Compound & Symmetry & Case & Method & Remark & Result \\
\hline
CdTe (cadmium telluride) & - & Sb substitutional on Cd, charge +1, atom: Cd with 4 Te at 2.82 to 2.89 Å, 4.7 Å from the defect & HSE06 ΔSCF on r2SCAN geometries & such values missed their lab check, which had only other elements & Cd 3d BE shift vs. pristine crystal 0.30 eV \\
wurtzite GaN & P63mc & Cd on Ga's site next to a vacancy of N, charge +2, atom: Cd with 3 N at 2.14 Å, part of the defect & PBEsol ΔSCF on r2SCAN geometries & such values missed their lab check, which had only other elements & Cd 3d core-level shift with respect to Cd_Ga in the -1 charge state 1.93 eV \\